Simulation summary

Hf3Ti2O10 (space group I4/mmm) | DFT-r2SCAN | ΔHf: -3.52 eV/atom